formula & symmetry & case & theory & result \\
\hline
Fe8Co7Ni & P4/mmm & under biaxial strain of -2% in the (001) plane & DFT-PBE & strain perpendicular to the (001) plane 2.972 % \\
CaSrTi2O6 & Amm2 & - & DFT-PBE & density 4.441 g/cm³; average distance from each atom to its closest neighbor 2.021 Å; lattice constant a 3.921 Å; b-axis lattice constant 7.780 Å; cell parameter along the c axis 7.831 Å; average nearest-neighbor distance at the 12-coordinate Ca site 2.767 Å \\
1T-niobium ditelluride & P-3m1 & - & PBE+D3(BJ) & N(EF) 0.654 states/eV per atom; mean magnitude of the group velocity on the Fermi surface 4.706 10⁵ m/s \\
HfSi (hafnium monosilicide) & Cmmm & - & rSCAN & average DOS within approximately ±0.2 eV of the Fermi level 0.371 states/eV per atom \\